Compound	Symmetry	Method	Largest long-lived d-shell local moment in the paramagnetic state [Bohr magnetons]	Largest equal-time local magnetic moment of any d shell [Bohr magnetons]	Quasiparticle mass enhancement factor m*/mb
AlB2-type VB2	P6/mmm, hexagonal	PBEsol+DMFT	0.139	1.762	1.186